DFT results

1. a single Ru adatom at an A step (with a square microfacet) of Re(0001): r²SCAN+rVV10 distance to the nearest Re atom at the step's foot 2.50 Å, Bader charge at the step's foot -0.30 e, size of the Hirshfeld local spin moment at the step foot 0.00 Bohr magnetons